Relaxed structures from a DFT study of a free-standing (111) film of 5 cation layers cut from cubic P-43m ZrO2; with 2 × (O replaced by NH) on each face per 45 Å² cell

They can include metastable forms, forms that only their symmetry keeps from distorting, and reference structures, such as a clean host or a free molecule. Many lattices were held, and may come from another functional. Learned potentials proposed many of the starting structures, and made any amorphous part.

A film (4 H, 4 N, 36 O and 20 Zr atoms), relaxed in r2SCAN+rVV10:
64
Lattice="7.2178 0 0 3.6089 6.2508 0 0 0 30" pbc="T T F"
H 5.539 1.168 7.019
H 7.1 4.162 7.153
N 5.519 1.116 8.039
N 7.175 4.209 8.173
O 3.801 4.263 8.321
O 1.822 0.975 8.414
Zr 7.295 2.093 9.134
Zr 5.44 5.237 9.051
Zr 9.089 5.251 9.129
Zr 3.695 2.102 9.161
O 1.92 3.214 9.698
O 3.891 0.125 9.873
O 7.075 0.068 9.963
O 5.435 2.981 9.969
O 5.557 5.299 11.111
O 7.437 2.181 11.256
O 3.491 2.07 11.374
O 8.975 5.103 11.422
Zr 0.034 0.012 12.048
Zr 1.852 3.144 12.035
Zr 5.457 3.136 12.041
Zr 7.244 6.25 12.034
O 5.545 1.124 12.602
O 3.848 4.276 12.719
O 1.743 0.89 12.905
O 7.052 4.165 12.897
O 1.949 3.215 14.093
O 3.805 0.086 14.176
O 5.297 2.996 14.404
O 10.643 6.182 14.375
Zr 1.81 1.015 14.991
Zr 5.412 1.035 15.005
Zr 3.621 4.153 15.005
Zr 7.189 4.153 15.002
O 5.519 5.273 15.531
O 7.416 2.162 15.659
O 3.389 2.028 15.87
O 8.883 5.049 15.869
O 5.477 1.158 17.071
O 3.764 4.193 17.132
O 1.67 0.901 17.398
O 6.968 4.047 17.364
Zr 9.006 5.117 17.901
Zr 3.547 2.037 17.964
Zr 7.18 2.029 17.953
Zr 5.352 5.186 18.115
O 3.783 0.006 18.625
O 1.876 3.17 18.571
O 10.573 6.166 18.738
O 5.167 2.964 18.952
O 7.339 2.022 20.038
O 8.944 5.047 20.231
N 5.399 5.377 20.193
O 3.176 1.805 20.322
Zr 7.289 6.094 20.753
Zr 10.727 6.154 20.838
Zr 8.91 3.059 20.888
Zr 5.336 3.18 20.981
O 5.377 1.072 21.572
O 7.092 4.049 21.75
O 3.592 4.082 21.679
N 1.133 1.271 22.345
H 1.815 0.857 22.981
H 7.64 1.643 22.977
